Calculated properties

When the gas-phase bond fission of ZrCl₂Br yielding ZrCl₂ + Br is calculated with r2SCAN-D4//ωB97X-D3(BJ) (remark: not checked against measurements), the bond dissociation energy at 0 K is 4.64 eV.